Calculated properties

According to rev-vdW-DF2, Sb2ScAlO6 in R3m (+0.75% shear strain between [1-100] and [0001]) has a computed lowest direct bandgap of 3.343 eV.
According to vdW-DF3-opt2, Pt2HfSe5Te in P3m1 has a mean atomic volume of 23.1 Å3/atom.
At the DFT-HSE06 level, Ru2RhNiAl4 in Pmm2 shows an electronic DOS in a window of about ±0.2 eV centered on the Fermi energy of 0.153 states/eV per atom, a modulus of rigidity (Hill average) of 127.8 GPa, a Young's modulus E in the Hill approximation of 318.1 GPa, a Poisson's ratio νH in the Hill approximation of 0.245, a longitudinal sound velocity vl (polycrystalline) of 7.034 km s⁻¹ and a transverse wave speed cT in a polycrystalline solid of 4.088 km s⁻¹.
According to DFT-r2SCAN, Bi2NbHf3P2 in P3m1 has an electronic DOS in a window of about ±0.2 eV centered on the Fermi energy of 0.338 states/eV per atom.
According to rVV10, AlScZn3S6 in R3m has a formation enthalpy of -1.11 eV/atom.
At the vdW-DF2 level, Pb2MnTeO6 in Fm-3m (remark: not the ground state; doubtful) shows a mean atomic volume of 14.2 Å3/atom.
At the DFT-r2SCAN level, ordered Sn0.2Si0.4Ge0.4 in Cm (at 1.5 GPa) shows a longest Si bond length in the first coordination shell of 2.583 Å and a volume change of -1.962 %.
According to DFT-r2SCAN, Al2InN3 in I-4m2 (-0.5% biaxial strain in the (001) plane) has an a of 3.211 Å, a unit cell dimension c of 13.86 Å, a density of 4.898 g/cc, a mean NN distance of 1.942 Å, a distance from indium to the closest atom in its first coordination shell of 2.133 Å and a longest In bond length in the first coordination shell of 2.133 Å.
According to DFT-HSE06, HgZnSe2 in Pmc21 has a lowest zone-center optical phonon frequency (negative if imaginary) of 25.26 1/cm.
At the DFT-PBEsol level, Mo7NbTa4 in I4/mmm (remark: doubtful) shows a formation energy referenced to the P4/mmm phases of TaMo2 and TaNb2 of -33.80 meV/atom.
At the DFT-PBEsol level, Pb3CdTe4 in C2/m (remark: doubtful) shows a static relative permittivity of 120.8.
At the DFT (LDA) level, chalcopyrite zinc silicon nitride shows a hole eff. mass (directional harmonic avg.) of 1.143 m_0.
At the DFT-PBEsol level, BaTeWO6 in P3 shows a bulk modulus K of 50 GPa.
At the MACE-MPA-0 (machine-learned potential) level, LuSr2AsO6 in Fm-3m shows a modulus of rigidity (Hill average) of 86.83 GPa, a Young's modulus E in the Hill approximation of 217.4 GPa, an elastic stiffness constant C11 of 292.2 GPa, an elastic stiffness constant C12 of 72.83 GPa, an elastic stiffness constant C44 of 74.24 GPa and a highest Gamma-point phonon wavenumber of the calculated cell of 767.2 1/cm.
At the MACE-MPA-0 (machine-learned potential) level, AlCaLa2 in P4mm shows a modulus of rigidity (Hill average) of 19.36 GPa, a Young's modulus E in the Hill approximation of 47.42 GPa, an elastic stiffness constant C11 of 51.96 GPa, an elastic stiffness constant C12 of 9.68 GPa, an elastic stiffness constant C13 of 23.88 GPa and an elastic stiffness constant C33 of 39.44 GPa.
At the DFT-HSE06 level, LuGeNO2 in Imma (on the lattice of LaGeNO2) shows a mean NN distance of 2.046 Å and a mean distance between the lutetium site and the 11 closest atoms of 2.702 Å.
At the DFT-PBEsol level, Co2AlSi in Fm-3m shows a mean atomic volume of 10.8 Å3/atom.
At the optB88-vdW level, SnCa3Ge2Te6 in P1 shows a computed VBM–CBM gap of 0.94 eV.
At the DFT (LDA) level, ordered Cd0.5Hg0.5Se0.5Te0.5 in R3m (+2% biaxial strain in the (0001) plane) shows a computed VBM–CBM gap of 0.00 eV.
According to DFT-PBEsol, Sc2S2Se in Immm (+2% uniaxial strain along [001]) has a strain energy of 1.607 meV/atom and an applied uniaxial stress (σ > 0 for tension) of 1.285 GPa.
At the DFT-r2SCAN level, Na2N2Cl in C2/m shows an a of 6.680 Å, a b lattice parameter of 3.748 Å, a unit cell dimension c of 7.229 Å, a density of 2.176 g/cc, a mean NN distance of 1.980 Å and an avg. distance from Na to its 8 NNs of 2.690 Å.
According to DFT-r2SCAN, Cd2SnSiAs4 in I-42m (+3.6% uniaxial strain along [100]) has a lowest zone-center optical phonon frequency (negative if imaginary) of 49.12 1/cm.
According to vdW-DF, MgAgInTe3 in Cm has a formation enthalpy of -0.48 eV/atom.
According to DFT-r2SCAN, W5HfTa2 in P-4m2 has a mean atomic volume of 16.8 Å3/atom.